compound & symmetry & case & method & remark & result & lab value \\
\hline
O5VY2 & C2/c & Fe-on-vanadium substitution (Fe_V), 1 in 4 & GGA-PBEsol & - & substitution energy 2.4 eV & - \\
Al3As2InSb2 & Cmm2 & neutral vacancy on the As sublattice (V_As), 32-atom cell & r2SCAN+D3(BJ) & doubtful: the moment doesn't fit the electron count, so bands are partly filled on this k-mesh & total spin moment ms of the cell 0.778 μB; highest spin magnetic moment among all atomic sites 0.088 μB & - \\
Ge7Sn & C2/m & neutral vacancy on the Ge sublattice (V_Ge) (site 1 of 5), 32-atom cell, Ge-rich & PET-MAD-S 1.6 (machine-learned potential) & - & E_form 2.1 eV & - \\
HfSeTe & Cm & Sb substituting for Te (site 4 of 5), 1 in 10 & r2SCAN+D3(BJ) & - & near-Fermi-level density of states (DOS, window half-width ≈ 0.4 eV) 0.172 states/eV per atom & - \\
GeI6Mn2 & - & neutral antisite Mn on the Ge sublattice (Mn_Ge) in a sheet, 36-atom cell & HSE & not the ground state & valence band maximum below the vacuum level 6.6 eV & - \\
BiFS & Pnma & neutral F self-interstitial (F_i), 24-atom cell & HSE06+D3(BJ) & - & computed E_LUMO − E_HOMO 1.402 eV; total spin moment ms of the cell 1 μB; highest spin magnetic moment among all atomic sites 0.433 μB & - \\
(100) Br3ClGeRb2 surface & Immm & 5.2 Å film & HSE & - & E_vac − E_CBM 2.6 eV & - \\
(110) Cr4Mo3 surface & I4/mmm & 8.4 Å film & r²SCAN & - & computed band gap 0.0 eV & - \\
Mo3Se7TeTi & P1 & Cl-on-Se substitution (Cl_Se) (site 3 of 7), 1 in 14 & HSE06+D3(BJ) & - & near-Fermi-level density of states (DOS, window half-width ≈ 0.4 eV) 0.144 states/eV per atom & - \\
Ge3Si4Sn5 & Pm & In-on-Sn substitution (In_Sn) (site 5 of 5), 1 in 10 & GGA-PBEsol & - & substitution energy 0.2 eV & - \\
(11-20) AlGaMg4Pd2 surface & P-6m2 & 10.9 Å film & HSE & - & work function φ 4.2 eV & - \\
(110) AgAuHfZr surface & P4mm & 7.3 Å film & SCAN+rVV10 & - & near-Fermi-level density of states (DOS, window half-width ≈ 0.2 eV) 0.774 states/eV per atom & - \\
Ni2HfGe2 & P4/nmm & neutral Ni vacancy (5-fold site), 40-atom cell & TM & - & near-Fermi-level density of states (DOS, window half-width ≈ 0.4 eV) 0.514 states/eV per atom & - \\
Nb2NiPt & P4/mmm & neutral antisite Pt on the Nb sublattice (Pt_Nb), 32-atom cell & GGA-PBEsol & - & near-Fermi-level density of states (DOS, window half-width ≈ 0.4 eV) 0.745 states/eV per atom & - \\
MoNbSSe3 & Pmm2 & neutral antisite Mo on the Nb sublattice (Mo_Nb) (next to 6 Se), 24-atom cell & r2SCAN+D3(BJ) & - & average outward displacement of the defect's nearest neighbors -0.038 Å; largest displacement of a host atom 0.049 Å & - \\
As3B7P2Sb2 & R3m & - & DD-r2SCANH & - & computed width of the largest electronic gap close to EF 1.079 eV; computed E_LUMO − E_HOMO 1.079 eV & - \\
L10 IrNb & - & Y-on-Nb substitution (Y_Nb), 1 in 16 & r2SCAN+SOC & - & near-Fermi-level density of states (DOS, window half-width ≈ 0.4 eV) 0.810 states/eV per atom & - \\
Ni2Pt5Si & Pbam & - & LDA & - & near-Fermi-level density of states (DOS, window half-width ≈ 0.4 eV) 1.205 states/eV per atom; spin polarization near the Fermi level -7.03 %; highest spin magnetic moment among all atomic sites 0.159 μB & - \\
HgZn2SSe2 & Cm & (010) surface, 6.0 Å film & HSE & - & mean nearest-neighbour distance 2.380 Å; film thickness measured between the outermost atomic centers 4.606 Å; minimum interatomic distance 2.270 Å & - \\
(100) Ca2Ga2Sr surface & I4/mmm & 12.1 Å film & r²SCAN & - & near-Fermi-level density of states (DOS, window half-width ≈ 0.2 eV) 0.757 states/eV per atom & - \\
CaNi4Sb2 & I4/mcm & - & r2SCAN-L & - & near-Fermi-level density of states (DOS, window half-width ≈ 0.4 eV) 0.628 states/eV per atom & - \\
CaSSe3Sr5Te2 & Cm & - & HSE & - & formation energy -2.1 eV per atom & - \\
GeSbV6 & Pm-3 & neutral antisite Sb on the Ge sublattice (Sb_Ge), 32-atom cell & HSE & - & near-Fermi-level density of states (DOS, window half-width ≈ 0.4 eV) 0.597 states/eV per atom & - \\
S4Se2SnW2 & - & neutral antisite Sn on the Se sublattice (Sn_Se) (8-fold site) in a sheet, 27-atom cell & LAK & doubtful & E_vac − E_CBM 4.9 eV & - \\
BaK2O9Ta3 & P-3m1 & - & HISS & - & near-Fermi-level density of states (DOS, window half-width ≈ 0.4 eV) 0.137 states/eV per atom & - \\
AcBiCs2Te4 & P2/m & - & HSE & - & formation energy -1.2 eV per atom & - \\
hexagonal Gd2O3 & P-3m1 & F-on-O substitution (F_O) (6-fold site), 1 in 18 & HSE & - & computed width of the largest electronic gap close to EF 4.932 eV; computed E_LUMO − E_HOMO 0.000 eV & undoped Gd2O3 (bixbyite, Ia-3): band gap = 5.3 eV \\
Hf5N4Ti2Zr & P1 & neutral vacancy on the Hf sublattice (V_Hf) (site 4 of 4), 36-atom cell, from the pure elements & GGA-PBEsol & - & E_form 4.2 eV & - \\
(0001) AuCo2Sc4 surface & R-3m & 7.1 Å film & GGA-PBEsol & - & near-Fermi-level density of states (DOS, window half-width ≈ 0.2 eV) 0.864 states/eV per atom & - \\
(11-20) PtRu5 surface & P-6m2 & 5.4 Å film & HSE & - & computed band gap 0.0 eV & - \\
Li2N2U & P-3m1 & - & GGA-PBEsol & - & near-Fermi-level density of states (DOS, window half-width ≈ 0.2 eV) 0.756 states/eV per atom; spin polarization near the Fermi level 44.28 %; highest spin magnetic moment among all atomic sites 1.257 μB & - \\
(110) AuCu2Zn surface & Pmm2 & 8.7 Å film & HSE12s & doubtful: it includes the strain energy of another functional's geometry & γ_surf 0.9 J m-2 & - \\